bare (10-10)-oriented AlN surface, ordered monolayer of the carboxylic acid C13H23F3O2 (R-COOH → RCOO* + H*, R = 12,12,12-trifluorododecyl, H* on a surface anion)
functional: rev-vdW-DF2
remark: this kind of calculation missed its lab check
optimal packing density among 2.59, 3.24 and 4.32 (lowest energy per molecule): 3.24 molecules/nm²

bare Al(111) surface, ordered monolayer of the carboxylic acid C3H6O2 (R-COOH → RCOO* + ½ H2, R = ethyl)
functional: rev-vdW-DF2
remark: this kind of calculation missed its lab check
optimal packing density among 3.63, 4.15 and 4.84 (lowest energy per molecule): 4.84 molecules/nm²

bare rutile SnO2(110), ordered monolayer of the alcohol C12H26O (R-OH → RO* + H*, R = dodecyl, H* on a surface anion)
functional: optB88-vdW on rev-vdW-DF2 geometries
remark: this kind of calculation missed its lab check; sensitive to the slab's thickness; at one density or more, protons moved, so the layer isn't quite the equation's product
optimal packing density among 2.33, 3.11 and 4.66 (lowest energy per molecule): 2.33 molecules/nm²

bare (110)-oriented NiAl surface, ordered monolayer of the thiol C2H6S (R-SH → RS* + ½ H2, R = ethyl)
functional: r2SCAN+rVV10 on rev-vdW-DF2 geometries
remark: this kind of calculation missed its lab check
more stable of the coverages 3.46 and 4.33 by energy per molecule: 3.46 molecules/nm²

hexagonal 4H-SiC(0001) with one OH per top-layer Si, ordered monolayer of the silanetriol C7H10O3Si (O-H* + R-Si(OH)3 → O-Si(OH)2R* + H2O, R = benzyl)
functional: rev-vdW-DF2
remark: this kind of calculation missed its lab check; on the hexagonally stacked one of this polytype's two terraces; the silanes aren't cross-linked
optimal packing density among 3.49, 4.07 and 4.88 (lowest energy per molecule): 3.49 molecules/nm²

bare Ni(111) surface, ordered monolayer of the thiol C12H23F3S (R-SH → RS* + ½ H2, R = 12,12,12-trifluorododecyl)
functional: rev-vdW-DF2
remark: this kind of calculation missed its lab check
optimal packing density among 3.21, 3.85 and 4.81 (lowest energy per molecule): 3.21 molecules/nm²